DFT results

Within SevenNet-l3i5 (machine-learned potential), a neutral Te-on-Bi antisite in AlSb2BiTe5 [P3m1] (36-atom cell, from the pure elements) (remark: doubtful: it includes the strain energy of another functional's geometry) is found to have an energy of formation of 0.26 eV.
Within SevenNet-l3i5 (machine-learned potential), the neutral point defect V_Sc (site 1 of 3) in trigonal InN6Sc5 [P-3m1, #164] (36-atom simulation cell, with respect to the elemental phases) is found to have an energy of formation of 7.56 eV.
Within PET-OMat-S (machine-learned potential), the neutral point defect As_i in CuPt-ordered AsGa2P (28-atom simulation cell, with respect to the elemental phases) is found to have an energy of formation of 3.29 eV.
A neutral Te vacancy in Cd2SeTe [R3m] (28-atom cell, from the pure elements) was studied in GGA-PBEsol, where its energy of formation equals 1.98 eV.
The neutral point defect V_Al (next to 4 Sb) in monoclinic Al3AsIn3Sb5 [Pm, #6] (24-atom simulation cell, with respect to the elemental phases) was studied in GGA-PBEsol, where its energy of formation equals 2.04 eV.
Within rSCAN, a neutral Ti-on-Zr antisite in ZrTi2H3 [Ama2] (24-atom cell, from the pure elements) (remark: doubtful: it includes the strain energy of another functional's geometry) is found to have an energy of formation of 0.21 eV.
The neutral point defect V_Mg in trigonal CdMgS2 [P3m1, #156] (36-atom simulation cell, with respect to the elemental phases) was studied in PET-OMat-S (machine-learned potential), where its energy of formation equals 5.61 eV.
A neutral Se vacancy in PdSbSe [P213] (24-atom cell, from the pure elements) was studied in r²SCAN (remark: doubtful: it includes the strain energy of another functional's geometry), where its energy of formation equals 1.64 eV.
The neutral point defect V_In in rhombohedral GaInTe2 [R-3m, #166] (28-atom simulation cell, with respect to the elemental phases) was studied in PW91 (remark: doubtful: it includes the strain energy of another functional's geometry), where its energy of formation equals 0.29 eV.
A neutral Cd vacancy (site 1 of 5) in Cd5ZnSe3Te3 [Cm] (36-atom cell, from the pure elements) was studied in SevenNet-0 (machine-learned potential), where its energy of formation equals 1.78 eV.
Within optB88-vdW, the neutral point defect V_Bi in rhombohedral Bi2GeTe4 [R-3m, #166] (28-atom simulation cell, with respect to the elemental phases) (remark: doubtful: it includes the strain energy of another functional's geometry) is found to have an energy of formation of 2.24 eV.
Within PBE+D3(BJ), the neutral point defect V_Te (site 4 of 5) in monoclinic Sb6SeTe8 [Cm, #8] (30-atom simulation cell, with respect to the elemental phases) is found to have an energy of formation of 1.58 eV.
The neutral point defect H_i in rhombohedral C2SiTa [R3m, #160] (28-atom simulation cell, with respect to the elemental phases) was studied in GGA-PBE (remark: doubtful: it includes the strain energy of another functional's geometry), where its energy of formation equals 0.27 eV.
Within PBE+D3(BJ), the neutral point defect V_O (site 2 of 6) in triclinic MgO3Zn2 [P1, #1] (24-atom simulation cell, with respect to the elemental phases) (remark: doubtful: it includes the strain energy of another functional's geometry) is found to have an energy of formation of 4.48 eV.
Within r²SCAN, the neutral point defect V_O (next to 1 P) in tetragonal AsO8PSc2 [I-4m2, #119] (48-atom simulation cell, with respect to the elemental phases) is found to have an energy of formation of 5.02 eV.
The neutral point defect V_O (next to 2 Sc and 1 Zr) in monoclinic HfO10Sc4Zr [Pm, #6] (32-atom simulation cell, with respect to the elemental phases) was studied in SevenNet-0 (machine-learned potential), where its energy of formation equals 6.60 eV.
The neutral point defect Si_Sn in orthorhombic CGe3Si3Sn [Pmm2, #25] (32-atom simulation cell, with respect to the elemental phases) was studied in GGA-PBEsol, where its energy of formation equals -0.38 eV.
A neutral Mg vacancy in MgCuO3 [R-3] (40-atom cell, from the pure elements) was studied in MACE-MPA-0+D3(BJ) (machine-learned potential), where its energy of formation equals 7.80 eV.
The neutral point defect V_Zr in orthorhombic GeTe4Zr [Cmc21, #36] (36-atom simulation cell, with respect to the elemental phases) was studied in GGA-PBE, where its energy of formation equals 4.58 eV.
The neutral point defect Si_i in FeB-type HfSi (supercell size: 32 atoms, chemical potential limit: Hf-rich) was studied in PET-OMAD-S (machine-learned potential), where its energy of formation equals 5.82 eV.
The neutral point defect O_i in tetragonal rutile-type O2Sn (+3% biaxial (001) strain, 24-atom supercell, O-rich conditions) was studied in MACE-MPA-0 (machine-learned potential), where its energy of formation equals 2.15 eV.
The neutral point defect V_Mg (site 4 of 4) in monoclinic Mg4SSe3 [Pm, #6] (32-atom simulation cell, with respect to the elemental phases) was studied in MACE-MPA-0 (machine-learned potential), where its energy of formation equals 3.92 eV.
The neutral point defect V_Sr in trigonal CeO3Sr [P3m1, #156] (45-atom simulation cell, with respect to the elemental phases) was studied in r²SCAN (remark: doubtful: it includes the strain energy of another functional's geometry), where its energy of formation equals 9.62 eV.
Within PET-OMat-S (machine-learned potential), a neutral Zr vacancy (14-fold site) in Zr2TiPtSi4 [Pm] (32-atom cell, from the pure elements) is found to have an energy of formation of 3.17 eV.
The neutral point defect V_Ca in hR3-CaSi2 (supercell size: 48 atoms, chemical potential limit: Si-rich) was studied in r²SCAN, where its energy of formation equals 1.23 eV.
A neutral Ge interstitial in Ge3Si3N8 [P-6] (28-atom cell, from the pure elements) was studied in GGA-PBEsol, where its energy of formation equals 4.85 eV.
A neutral Li vacancy (site 2 of 3) in Li2MgSi [P-43m] (32-atom cell, from the pure elements) was studied in GGA-PBE (remark: doubtful: it includes the strain energy of another functional's geometry), where its energy of formation equals 0.65 eV.
The neutral point defect N_In in tetragonal InN2Sc [P4/mmm, #123] (32-atom simulation cell, with respect to the elemental phases) was studied in MACE-MPA-0 (machine-learned potential), where its energy of formation equals 4.30 eV.
Within PET-OMAD-S (machine-learned potential), the neutral point defect V_Sn in trigonal CGeSiSn [P3m1, #156] (36-atom simulation cell, with respect to the elemental phases) is found to have an energy of formation of 4.13 eV.
The neutral point defect Zr_Hf in hexagonal HfN6Nb2Zr3 [P-6m2, #187] (48-atom simulation cell, with respect to the elemental phases) was studied in r²SCAN, where its energy of formation equals 0.00 eV.
A neutral I vacancy (site 2 of 2) in Ge3Br2I4 [P-3m1] (36-atom cell, from the pure elements) was studied in LDA (remark: doubtful: it includes the strain energy of another functional's geometry), where its energy of formation equals 2.86 eV.
Within PET-OMat-S (machine-learned potential), a neutral Hf-on-Nb antisite (site 1 of 3) in Hf2Ta3Nb3C8 [P1] (32-atom cell, from the pure elements) is found to have an energy of formation of -1.08 eV.